First-principles data

Crystal & Symmetry & Theory & Theoretical energy gap [eV] \\
\hline
CdF$_8$Sr$_3$ & #139 & HSE06 & 7.30 \\
double perovskite FeIrO$_6$Sr$_2$ & #12 & r²SCAN+U & 0.00 \\
CaCl$_2$Fr$_2$I$_2$ & #139 & HSE06 & 5.20 \\
BH$_4$K & #137 & GW (G0W0@r²SCAN) & 9.76 \\
HfNBr & Pmmn & HSE06 & 3.23 \\
Co$_2$O$_8$PaRe & #65 & r²SCAN+U & 1.59 \\
As$_3$La$_2$Pd$_6$ & #189 & r2SCAN & 0.00 \\
LiHI & Immm & HSE06 & 5.61 \\
AuBiPd & #63 & HSE06 & 0.00 \\
Ba3InGaSn2 & Imm2 & HSE06 & 0.00 \\
NiO$_{12}$P$_4$ & #15 & HSE06 & 2.35 \\
Ga$_2$Sc$_8$Sn & #12 & r2SCAN & 0.00 \\